Simulation summary

According to r2SCAN+rVV10, wurtzite Al0.83Sc0.17N containing 33.3 at.% gallium relative to total cations (zero pressure, one Al24Ga16Sc8N48 SQS) has an effective coordination number of N of 3.9 and a mean bond length of N of 1.934 Å. According to r2SCAN+rVV10, N-doped tetragonal (P42/nmc) Hf0.5Zr0.5O2 with N on 3.12% of anion sites and charge-compensating O vacancies on 1.56% of O sites (zero pressure, one Hf16Zr16O61N2 SQS) has an effective coordination number of N of 3.9 and a mean bond length of N of 2.160 Å. At the r2SCAN+rVV10 level, wurtzite-type GaN with magnesium substituted on 8.33% and titanium on 8.33% of the cation sites (zero pressure, one Ga40Mg4Ti4N48 SQS) shows an effective coordination number of N of 3.9 and a mean bond length of N of 1.950 Å. At the r2SCAN+rVV10 level, wurtzite Al0.75Sc0.25N carrying Be on the cation sublattice at 4.17% site occupancy and O on the anion sublattice at 4.17% site occupancy (zero pressure, one Al34Sc12Be2N46O2 SQS) shows an effective coordination number of N of 3.8, a mean bond length of N of 1.917 Å, an effective coordination number of O of 2.9 and a mean bond length of O of 1.841 Å. According to r2SCAN+rVV10, NaCl-type Al0.67Sc0.33N with Y substituting 4.17% of the cations (zero pressure, one Al30Sc16Y2N48 SQS) has an effective coordination number of N of 5.7 and a mean bond length of N of 2.113 Å. According to r2SCAN+rVV10, Al0.75Sc0.25N, layered hexagonal, buckling suppressed by constraint, La dopant on 8.33% of cation sites (on a wurtzite-phase (0001) template at -1% epitaxial strain, single quasirandom Al32Sc12La4N48 supercell) has an effective coordination number of N of 3.1 and a mean bond length of N of 1.870 Å. At the r2SCAN+rVV10 level, layered hexagonal (held flat) Al0.67Sc0.33N with Zn on 18.8% of the cation sites and compensating vacancies on 6.25% of the N sites (stress-free, one quasi-random Al23Sc16Zn9N45 cell) shows an effective coordination number of N of 4.5 and a mean bond length of N of 2.016 Å. At the r2SCAN+rVV10 level, zinc blende Al0.75Sc0.25N with La on 16.7% of the cation sites (stress-free, one quasi-random Al28Sc12La8N48 cell) shows an effective coordination number of N of 3.4 and a mean bond length of N of 1.977 Å. According to r2SCAN+rVV10, Mg/Ti co-doped rocksalt AlN with 4.17% Mg and 4.17% Ti on the cation sites (zero pressure, one Al44Mg2Ti2N48 SQS) has an effective coordination number of N of 6.0 and a mean bond length of N of 2.026 Å. At the r2SCAN+rVV10 level, B3-type GaN with cation-site occupancies of 25% Ca and 25% Si (zero pressure, one Ga24Ca12Si12N48 SQS) shows an effective coordination number of N of 3.0 and a mean bond length of N of 1.882 Å. At the r2SCAN+rVV10 level, wurtzite-type AlN with calcium substituted on 25% and germanium on 25% of the cation sites (zero pressure, one Al24Ca12Ge12N48 SQS) shows an effective coordination number of N of 3.2 and a mean bond length of N of 1.909 Å. According to r2SCAN+rVV10, Ca-doped wurtzite Al0.67Sc0.33N with 6.25% cation substitution and compensating N vacancies on 2.08% of N sites (zero pressure, one Al29Sc16Ca3N47 SQS) has an effective coordination number of N of 3.7 and a mean bond length of N of 1.957 Å. At the r2SCAN+rVV10 level, wurtzite-type GaN with zinc substituted on 25% and titanium on 25% of the cation sites (zero pressure, one Ga24Zn12Ti12N48 SQS) shows an effective coordination number of N of 3.9 and a mean bond length of N of 1.955 Å. According to r2SCAN+rVV10, wurtzite-type AlN with magnesium substituted on 25% and tantalum on 12.5% of the cation sites ((0001) film, 0% biaxial strain, one Al30Mg12Ta6N48 SQS) has an effective coordination number of N of 3.8 and a mean bond length of N of 1.932 Å. According to r2SCAN+rVV10, V,N-codoped polar orthorhombic HfO2 (Pca2₁) with V on 6.25% of cation sites and N on 3.12% of anion sites (zero pressure, one Hf30V2O62N2 SQS) has an effective coordination number of N of 1.0 and a mean bond length of N of 1.642 Å. At the r2SCAN+rVV10 level, B3-type GaN with cation-site occupancies of 33.3% Zn and 16.7% Ta (zero pressure, one Ga24Zn16Ta8N48 SQS) shows an effective coordination number of N of 3.8 and a mean bond length of N of 1.970 Å.